DFT results

Formula  Case  Method  Remark  Result
reaction Rh(cod)(Cp)* → Rh(cyclo[CCHCHCHCH])(cod)* + H* on Rh(111) precovered with 10.2 H per nm²  1.57 nm² cell, cod: 1,5-cyclooctadiene  RPBE//rev-vdW-DF2  the barrier may be too high, as the path starts above the reactants' lowest state; the reactant is unbound in this method, so this means little  activation energy from the adsorbed reactant 0.51 eV
monoclinic (P21/c) Hf0.5Zr0.5O2 with Y on 6.25% and Ti on 3.12% of cation sites and compensating vacancies on 1.56% of O sites  fully relaxed, single Zr15Hf14Y2TiO63 SQS  r2SCAN+rVV10  -  effective coordination number of Ti 5.4; mean bond length at Ti sites 1.968 Å; effective coordination number of O 3.4; mean bond length at O sites 2.132 Å
beta-silicon nitride  C–O defect pair (C_Si–O_N), charge -1, C1 symmetry, atom: the defect's O, with 2 Si as neighbours  r2SCAN  -  angle between two O–Si bonds at the central oxygen atom 136 °
Nb at the Mo(110)/Ru(0001) coincidence interface  1.05 nm² of interface per solute atom, supercell with 15:16 surface cells, rotation angle 24.7°, in-plane strains in Ru of 3% and 0.9%  r2SCAN  not checked against measurements; an idealized interface, with no sites tried inside the Ru  fracture-surface segregation energy of a solute in Mo, from a bulk substitutional site to the Mo fracture surface, negative if bound -0.19 eV
SiCl2I2/C49-TiSi2(021) (Si-terminated, a < c < b)  -  rev-vdW-DF2  -  ΔZPE of adsorption 0 eV; Bader net charge Q_ads -0.20 e; work function change upon adsorption at one adsorbate per 1.36 nm² -0.02 eV; harmonic ν_max of the adsorbate 534 cm^-1
layered hexagonal (held flat) Ga0.75Sc0.25N with O on 6.25% of anion sites and compensating vacancies on 2.08% of cation sites  fully relaxed, single Ga35Sc12N45O3 SQS  LDA  not checked against measurements  cell length a 3.390 Å; lattice constant c 4.507 Å
Ru(cymene)(tmm) adsorbed on Ru(0001)  cymene: p-cymene, tmm: trimethylenemethane  rev-vdW-DF2  this method missed its lab check on binding energies  harmonic Gibbs free energy of adsorption at 10 Pa and 200 °C -0.45 eV; harmonic Gibbs free energy of adsorption at 10 Pa and 300 °C -0.15 eV; harmonic Gibbs free energy of adsorption at 10 Pa and 400 °C 0.14 eV
gas-phase reaction Co(EtCp)2 → Co(EtCp) + EtCp  -  r2SCAN-D4//PBE0-D3(BJ)  not checked against measurements; a ground state's spin is unsure  heat of reaction, ΔH, at 298 K 389.2 kJ mol⁻¹